DFT results

DFT-PBEsol predicts that Po4S5O3 (P-43m, no. 215) has a density of states within about 0.4 eV of the Fermi level of 0.191 states/eV per atom and a highest zone-centre vibration of the computed cell of 316.1 cm⁻¹.